ZrHf$_2$GeO$_8$ (C2/m); evGW0@r2SCAN; calculated bandgap energy: 4.5 eV